First-principles data

With DFT-r2SCAN, we obtain for a carbon-for-oxygen substitution neighboring a lanthanum-for-zirconium substitution in ordered Hf0.5Zr0.5O2 [Pc, no. 7] (polar orthorhombic phase, Hf and Zr in alternate (001) planes, charge -1, on the O site with 2 Hf at 2.13 to 2.25 Å and 2 Zr at 2.13 to 2.26 Å, atom: C with 1 O at 1.57 Å, 2 Hf at 2.12 to 2.36 Å, 1 Zr at 2.13 Å and 1 La at 2.47 Å, part of the defect) a ground-state Bader charge of C of -0.98 e.

With DFT-r2SCAN, we obtain for a Ga atom (bonded to 4 O; to 5 O without the defect; 2.09 Å from the defect) at an O vacancy (charge +2; the missing O was bonded to 2 Ga and 2 Zn; nearest metals Ga at 2.1 Å, Zn at 2.2 Å, Zn at 2.3 Å, Ga at 2.4 Å and In at 3.4 Å) in amorphous InGaZnO4 (cooled at 3 K/ps) (remark: not checked against measurements; a learned potential made the glass; without the cell's charged background, about 0.2 eV higher per unit of positive charge; with the core hole its sign may differ) an initial-state gallium 1s core-electron binding energy minus its mean value in the film without defects of -0.08 eV and an initial-state Ga 1s core-level binding energy shift relative to the same atom in the defect-free structure of 0.53 eV.

With rev-vdW-DF2 with HSE06 band edges, we obtain for Pb on Zn's site in MgZnO2 [Pmc21] (an ordered alloy, with the pure elements as reservoirs) (remark: not checked against measurements) a defect formation energy at mid-gap of 2.10 eV and a lowest-formation-energy charge state at midgap of 1 e.

Calculations on an O vacancy in amorphous In-Mg oxide (In:Mg = 5:1) (20 sampled sites that can trap electrons, Fermi level at the conduction band minimum) with DFT-HSE06 (remark: a learned potential made the glass; not checked against measurements) yield a fraction of sites with thermodynamically stable charge state +2 of 95 % and a fraction of sites with thermodynamically stable charge state 0 of 5 %.

With RPBE on r2SCAN geometries, we obtain for an extra Pt atom in amorphous Ta4N (relaxed from the largest voids, mean over sites) (remark: the same calculation in r2SCAN missed its lab check; a learned potential made the glass; single hops understate the barrier to diffusion) a lowest barrier for a single hop of 2.46 eV and an E_sol at the TS of the minimum-barrier hop (vs. bulk Pt) of 0.86 eV.

Calculations on silicon in an interstitial position in cubic boron nitride [F-43m, no. 216] with G0W0@r2SCAN + r2SCAN relaxation energies (remark: a lower state may be missing; the guest may have taken a host atom's site; not converged with the cell's size; the host's gap may be too narrow; not checked against measurements) yield a (0/-1) acceptor level above the valence band of 5.89 eV.

Calculations on W-substituted cubic SrTiO3 (Pm-3m) ([W] = 1.0×10²¹ cm⁻³, 6.25% of Ti sites) (periodic dopants in charge state q = 0, undoped lattice parameters from r2SCAN, w/o SOC) with LAK on r2SCAN geometries (remark: not checked against measurements) yield a valence-band shift ΔEv relative to the undoped crystal, aligned at the host cores of -0.114 eV, a valence-band-edge spectral weight after doping of 98 %, a W contribution to the valence band maximum of 0.0 %, a ΔE_CBM (doped minus undoped, host cores aligned) of -0.044 eV, a spectral weight retained by the conduction band edge of 82 % and a W contribution to the conduction band minimum of 16 %.

With RPBE, we obtain for Sn at the coincidence-site interface formed by Ru(0001) and WC-structure TaN(0001) with N termination (1 solute per 1.01 nm², 16:13 surface unit cell match, twist angle 13.9°, TaN strain 2.2% and 2.2%) (remark: the same calculation in r2SCAN missed its lab check; an idealized interface, with no sites tried inside the TaN; the fracture surfaces are metastable) a Rice-Wang change in work of separation per solute atom, solute on the Ru fracture surface (negative if embrittling) of -1.87 eV.

With r2SCAN+rVV10, we obtain for a Ti atom (in C6H15O3Ti; bonded to 3 O, and to 2 O of the surface) of the adsorbed product of the step O-Ti(OiPr)3* + H2O → O-Ti(OH)(OiPr)2* + iPrOH (earlier: Ti(OiPr)4 binds at O-H and loses OiPr as iPrOH) on hydroxylated (-111) face of monoclinic-phase HfO2 bearing 2.3 terminal and 2.3 bridging OH groups per square nanometer (at a coverage of 0.76/nm²) (remark: the product may have lower forms) a shortest Ti–O bond length of 1.80 angstrom, a length of the longest titanium–oxygen bond of 1.98 angstrom, a d_min(Ti_ads–O_surf) of 1.77 angstrom, a longest Ti–O bond length to the surface of 2.05 angstrom and a height above the topmost non-hydrogen atom of the adsorbate-free surface of 0.6 angstrom.

Calculations on a Ga atom (with a share of the trapped electrons; neighbours O at 1.89, 2.00 and 2.04 Å; nearest metal Ga at 2.83 Å; 1.51 Å from the defect) at an O vacancy (charge 0; the missing O was bonded to 4 Ga; nearest metals Ga at 1.5 Å, Ga at 2.0 Å, Ga at 2.3 Å, Ga at 2.4 Å and Ga at 3.3 Å) in amorphous In-Ga oxide (In:Ga = 1:5) with HSE06 on r2SCAN geometries (remark: such values missed their lab check; a learned potential made the glass) yield a ⁷¹Ga quadrupole coupling constant (C_Q) of 27.4 MHz and an electric-field-gradient (EFG) asymmetry η of 0.78.

With HSE06 ΔSCF, we obtain for a Ge atom (bonded to 3 Si at 2.36 to 2.37 Å and 1 Ge at 2.43 Å; 4.5 Å from the defect's centre; 7.7 Å into the Si0.75Ge0.25 from the other interface) at interstitial H (charge -1; 8.9 Å into the Si0.75Ge0.25 from the interface) in a stack of SiO2 on Si0.75Ge0.25(001) biaxially strained to the Si lattice constant (remark: atoms' shifts narrowly missed their lab check; one small model of the interface; the alloy is an ordered stand-in) a Ge 2p binding energy shift with respect to the same atom without the defect of -0.28 eV.

Calculations on cubic iron [Im-3m, no. 229] (pure shear stress on the (123) plane in the [-1-11] direction) with DFT-PBEsol yield a net magnetic moment of the 1-atom cell under a shear strain of 0% of 2.1 Bohr magnetons, a net magnetic moment of the 1-atom cell under a shear strain of 1.4% of 2.1 Bohr magnetons, a net magnetic moment of the 1-atom cell under a shear strain of 3.5% of 2.1 Bohr magnetons, a net magnetic moment of the 1-atom cell under a shear strain of 7% of 2.11 Bohr magnetons, a net magnetic moment of the 1-atom cell under a shear strain of 10.5% of 2.13 Bohr magnetons and a net magnetic moment of the 1-atom cell under a shear strain of 14% of 2.16 Bohr magnetons.

Calculations on Ru on Bi's site in Aurivillius-phase SrBi2Ta2O9 [Cmc21] (with the pure elements as reservoirs) with DFT-HSE06 (remark: an unsure finite-size correction; a hybrid suits this metal reservoir poorly; not checked against measurements) yield a defect formation energy at the valence band maximum (q = +5) of -4.04 eV.

With harmonic transition-state theory on rev-vdW-DF2, we obtain for the reaction Zr(CH3CH(CH2)CH3)Cp2Cl* + H* → ZrCp2Cl* + CH3CH(CH3)CH3* on Al-terminated D023-ZrAl3(110) (remark: this method missed its lab check on barriers; the saddle is only one stage's, and another may be higher; DFT didn't follow the whole path) a log₁₀(k1/s⁻¹), forward step, per site with θ = 1 for each adsorbed reactant, T = 200 °C of -0.7, a log₁₀(k1/s⁻¹), forward step, per site with θ = 1 for each adsorbed reactant, T = 300 °C of 1.7, a log₁₀(k1/s⁻¹), forward step, per site with θ = 1 for each adsorbed reactant, T = 400 °C of 3.4 and a base-10 logarithm of the per-site reverse rate constant in s⁻¹ at 300 °C and unit coverages of -7.3.

With HSE06-D3(BJ)//r2SCAN+rVV10, we obtain for the etch step *La + *OH + HBr(g) → *La-Br + H2O(g) (HBr turning OH into H2O; once the site has reacted with 1 HBr) on bare (0001) face of hexagonal-phase La2O3 (simulation box with 1.20 nm² in-plane area) (remark: not checked against measurements; other bonds change too) an energy of the separated products relative to the separated reactants for the best site found of -0.97 eV.

Calculations on a surface Ta atom (bonded to 3 N, and to 2 F of the adsorbate; 0.1 Å above the adsorbate-free surface's top heavy atom) beside reacted MoF6 (split into F4Mo (on Ta) and 2 × F (on Ta)) on bare θ-TaN(0001), ending in Ta (at a coverage of 1.12/nm²) with r2SCAN on r2SCAN+rVV10 geometries (remark: the surface is metastable, as it has a lower form; other products may be lower) yield a ground-state Bader charge of Ta of 1.23 e and a net Bader charge of the core-ionized tantalum atom, core-hole charge included of 0.67 e.